DFT results

With PBEsol on HSE06 geometries, we obtain for a native N interstitial neighboring Sc on the Al site in AlN (aluminum nitride) (charge 0, spin 1/2, about Cs symmetry, nucleus: Al with 4 N at 1.87 to 1.90 Å, 4.57 Å from the atom with the most spin, mean of 2 alike) (remark: rough, as it's sensitive to the k-mesh; the isotropic part lacks core polarization) an isotropic ²⁷Al hyperfine coupling a of 6.04 MHz and an axial ²⁷Al hyperfine coupling b (A∥ = a + 2b) of 0.44 MHz. With DD-PBE0 on HSE06 geometries, we obtain for Tc on the Al site in alpha-Al2O3 (charge 0, spin 1, about C1 symmetry, nucleus: Al with 6 O at 1.83 to 1.98 Å, 3.27 Å from the atom with the most spin) (remark: the isotropic part lacks core polarization) an isotropic ²⁷Al hyperfine coupling a of 6.91 MHz and an axial ²⁷Al hyperfine coupling b (A∥ = a + 2b) of 0.84 MHz.